Simulation summary

Li$_{2}$PbI$_{4}$ in C2/m
functional: DFT-HSE06
calculated smallest direct gap: 3.655 eV